copper iron oxide Cu₂Fe₂O₃ [#141] | PBE+U | formation energy -1.08 eV per atom
Pd3AuInSn [P3m1] | RPBE | formation energy -0.41 eV per atom